Computed values

Q: What does PET-MAD-S 1.6 (machine-learned potential) give for CuZr2AsP [P3m1, no. 156] (periodic 2/2 multilayer)?
A: The enthalpy of formation is -1.08 eV per atom.

Q: What does DFT (PBEsol) give for Bi2HgAgSr2 [P3m1, no. 156] (periodic 2/2 multilayer)?
A: The enthalpy of formation is -0.60 eV per atom.